Computed values

[LDA] ordered MoS1.5Te0.5 (Cm), 2D slab, 2-layer slab: hole conductivity effective mass (directional harmonic mean) = 1.873 m₀
[GFN1-xTB (tight binding)] CuAg3Br4 (P-43m): hole conductivity effective mass (directional harmonic mean) = 2.564 m₀, G_VRH = 6.48 GPa, Hill-averaged Young's modulus = 18.47 GPa, maximum zone-centre phonon frequency ω_max of the modelled cell = 175.0 cm^-1, ΔH_mix relative to AgBr (F-43m) and CuBr (F-43m) = -13.45 meV atom⁻¹, ν (Hill average) = 0.425
[vdW-DF2] Pb2CaWO6 (I4/m): hole conductivity effective mass (directional harmonic mean) = 1.138 m₀
[LAK] ordered WSe1.5Te0.5 (C2/m), 2D slab, 2-layer slab: hole conductivity effective mass (directional harmonic mean) = 0.411 m₀